First-principles data

Formula, Symmetry, Case, Method, Remark, Result
monoclinic V₃W₂ intermetallic, C2/m, -, PBEsol, -, lowest zone-centre optic mode frequency (negative when imaginary) 119.9 1/cm
tetragonal NaPoRb, P4/nmm, -, PBEsol, -, lowest zone-centre optic mode frequency (negative when imaginary) 40.01 1/cm; strong optical absorption onset E_onset at 10 μm⁻¹ 2.532 eV; reflectance R at λ = 589 nm 21.26 %; RI at 589 nm 2.670; optical constant k at λ = 589 nm 0.306; RI at 193 nm 0.882
FeCo3B4, Pm, -, PET-OMat-S (machine-learned potential), -, lowest zone-centre optic mode frequency (negative when imaginary) 184.3 1/cm
triclinic Mg₂Ga₂Sn₃ intermetallic, P1̄, -, PET-MAD-S 1.6 (machine-learned potential), doubtful, lowest zone-centre optic mode frequency (negative when imaginary) 18.35 1/cm
InSe, -, sheet, r²SCAN, -, lowest zone-centre optic mode frequency (negative when imaginary) 38.89 1/cm
UFe3B2, P6/mmm, "+4.5% biaxial strain in the (0001) plane, other dimensions held", r²SCAN, -, lowest zone-centre optic mode frequency (negative when imaginary) -34.46 1/cm
Sn2VReS8, Imm2, -, r2SCAN+D3(BJ), -, lowest zone-centre optic mode frequency (negative when imaginary) 29.77 1/cm
triclinic C₇H₇Cl₂CuN₇, P1̄, at 1.5 GPa, rVV10, doubtful: the cell isn't fully relaxed, lowest zone-centre optic mode frequency (negative when imaginary) 24.59 1/cm
cubic PuRh₂ intermetallic, Fd3̄m, -, PBEsol, -, lowest zone-centre optic mode frequency (negative when imaginary) 56.57 1/cm
InGa3Sb3As, R3m, -, PET-OMAD-S (machine-learned potential), -, lowest zone-centre optic mode frequency (negative when imaginary) 33.13 1/cm
orthorhombic TaCo₆Ti₅ intermetallic, Cmmm, -, PET-OMat-S (machine-learned potential), -, lowest zone-centre optic mode frequency (negative when imaginary) 103.4 1/cm
rhombohedral lead zinc telluride PbZnTe₂, R3m, +2% biaxial strain in the (0001) plane, LDA, -, lowest zone-centre optic mode frequency (negative when imaginary) 27.93 1/cm